O3 adsorbed on bare Nb(110), coverage 0.81 per nm², reacted: split into 3 × O (on Nb), 2 O-O bonds opened by vdW-DF2 => shortest O-Nb bond length between adsorbate and surface 2.04 Å